ferroelectric orthorhombic HfO<sub>2</sub>, Si<sub>Hf</sub>–Mg<sub>Hf</sub> center, charge -3, spin 1/2, about C1 symmetry, nucleus: Si with 3 O at 1.67 to 1.70 Å, part of the defect and with the most spin | r2SCAN on HSE06 geometries (remark: the electron may be partly the host's own) | net spin within the atom's Voronoi cell 0.607 electrons